* amorphous In-Zn oxide (In:Zn = 5:1), In atom (bonded to 5 O; 3.15 Å from the defect) at interstitial H (charge -1; as H on metal; nearest metals Zn at 1.7 Å, In at 1.9 Å, In at 2.3 Å, In at 3.1 Å and In at 3.4 Å): LAK on r2SCAN geometries (remark: such values missed their lab check, which had only other elements; a learned potential made the glass; usually not the lowest form at this charge) C_Q(¹¹⁵In) 144 MHz
* β-Si3N4(0001) with 6.0 × 10¹⁴ NH2/cm² and 6.0 × 10¹⁴ NH/cm², etch step (*N)2(*NH)Ti(NH2) + HCl(g) → (*N)2(*NH)TiCl + NH3(g) (HCl replacing NH2; Ti in place of the reacting Si atom), 1.50 nm² cell: transition-state theory on HSE06-D3(BJ)//r2SCAN+rVV10 with a ωB97M-V cluster correction (remark: r2SCAN+rVV10 missed its lab check on barriers; a higher saddle may lie on the way; the saddle covers only a later part of the step) log10 of the barrier-crossing rate constant in s⁻¹ from the path's initial state at 25 °C 11.3, log10 of the barrier-crossing rate constant in s⁻¹ from the path's initial state at 250 °C 12.1
* C (Fd-3m), B on C's site next to Ge on C's site, charge 0, spin 1/2, about C3v symmetry, nucleus: B with 3 C at 1.54 Å and 1 Ge at 1.86 Å, part of the defect and with the most spin: PBEsol on HSE06 geometries a_iso(¹¹B) 26.1 MHz, dipolar hyperfine coupling T of ¹¹B (A∥ = a_iso + 2T) 21.4 MHz, ¹¹B quadrupolar coupling constant C_Q 1.81 MHz, Voronoi atomic spin population ρ 0.243 electrons
* oxygen vacancy (V_O) in a-SnO2, mean over sites: HSE06 (remark: a learned potential made the glass; probably too shallow; leaves out levels buried in the valence band, so may be too shallow; some of its traps are shallow in r2SCAN, and may ionise in a larger cell) ε_def − E_CBM (occupied Kohn-Sham level), q = 0 -0.92 eV
* additional O atom adsorbed on the Al-terminated (100) surface of RuAl carrying 13.0 preadsorbed O per nm², 1.07 nm² cell: RPBE//rev-vdW-DF2 (remark: the same calculation in rev-vdW-DF2 missed its lab check on clean surfaces; the surface itself rearranges; the layer rearranges into a lower form than its reference; may include a further rebuilding of the surface) E_f (vs. H2O(g), H2(g)) -0.31 eV, ΔE_ads relative to the clean surface (positive = weaker adsorption) 0.51 eV
* interstitial O near the interface of Hf0.5Zr0.5O2/SiO2 on Si(001), 0.1 Å into the Si from interface 4, the lower (001) face of Si against SiO2, bonded to 2 Si at charge 0, bonded to 2 Si at charge -2, Fermi level at the VBM of Si, against O2 molecules: HISS (remark: one site in one model; not converged with the cell's size; its depth differs with its charge; not checked against measurements) formation energy (q = -2) 0.11 eV
* the reaction Mo((CH3)3CN)2(N(CH3)2)2* → Mo((CH3)3CN)(N(CH3)2)2* + (CH3)3CN* on Si-terminated tetragonal MoSi2(112) precovered with 2.4 N(CH3)2 per nm², 1.65 nm² cell: optB88-vdW//rev-vdW-DF2 (remark: the same calculation in rev-vdW-DF2 missed its lab check on clean surfaces' barriers; the surface itself rearranges; the layer rearranges into a higher form than its reference, and a lower one may exist) intrinsic activation energy of the surface step, from the adsorbed reactant 1.97 eV, E_a,app (from the gas-phase reactant) -0.50 eV
* reaction WO2Cl2 + HN(CH3)2 → WO2(N(CH3)2)Cl + HCl in the gas phase: ωB97X-D3(BJ) reaction entropy change ΔS at 298 K and a pressure of 1 bar -19.1 J/(mol K), vibrational zero-point term in Δ_rH -12.1 kJ/mol